formula & symmetry & system & method & remark & result & experiment \\
\hline
AgAl & C2/m & (100) surface plane, 4.1 Å thick film & r2SCAN+D3(BJ)+SOC & doubtful: it includes the strain energy of another functional's geometry & surface energy γ 1.4 J m-2 & - \\
BaSrTe$_{2}$ & R3m & (11$\bar{2}$0) surface plane, 4.7 Å thick film & TM & - & ionization potential 4.3 eV & - \\
NbTaW$_{2}$ & P4/mmm & (110) surface plane, 9.1 Å thick film & HSEsol+SOC & - & calculated E$_{g}$ 0.0 eV & - \\
β-B$_{2}$O$_{3}$ & - & substitutional H impurity at the O site (3-fold site), 1 out of 18 & DFT-PBEsol & - & calculated largest eigenvalue gap in the neighborhood of the Fermi level 3.619 eV; calculated energy separation between the highest filled and lowest empty states 0.859 eV & undoped B2O3 (α, hexagonal, P3121): band gap 9.0 eV \\
CGe$_{7}$Si$_{8}$ & Cm & neutral Si monovacancy (site 5 of 6), 32-atom supercell, elemental reference states & vdW-DF3-opt2 & doubtful: it includes the strain energy of another functional's geometry & defect formation energy 2.0 eV & - \\
La$_{6}$NS$_{2}$Se$_{3}$ & C2/m & neutral La monovacancy (site 1 of 2), 36-atom simulation cell & DFT-HSE06 & - & density of states N(E) averaged over approximately E$_{F}$ ± 0.4 eV 0.321 states/eV per atom & - \\
Ba$_{6}$RhSb$_{2}$ & P31m & neutral Rh self-interstitial, 27-atom simulation cell & DFT-HSE06 & - & density of states N(E) averaged over approximately E$_{F}$ ± 0.4 eV 0.568 states/eV per atom & - \\
TlPbBr3 & Cmcm & (110) surface, 12.4 Å film & HISS+SOC & - & calculated E$_{g}$ 3.3 eV & - \\